Calculated properties

bare (100) face of TiN, bis(ethylcyclopentadienyl)ruthenium adsorbed on a full inhibitor layer of bis(dimethylamino)dimethylsilane (bound by SiMe2(NMe2)2 → SiC4H12N* + C2H6N*; 1.1 per nm²), less one molecule per cell,, cell footprint 1.78 nm² by r2SCAN+rVV10 (remark: not checked against measurements) → molecular ΔE_ads (negative for binding) -1.13 eV
native-oxide model for ruthenium consisting of a disordered RuO2 layer on Ru(0001) with 3.8 OH per square nanometre, HfCl4 adsorbed on a full inhibitor layer of acetylacetone (enol) (bound by Hacac + OH* → C5H7O2* + H2O; 2.5 per nm²), cell footprint 1.57 nm² by optB88-vdW//r2SCAN+rVV10 (remark: not checked against measurements; its electronic state is in doubt; one patch of a glass that a learned potential made) → molecular ΔE_ads (negative for binding) -1.75 eV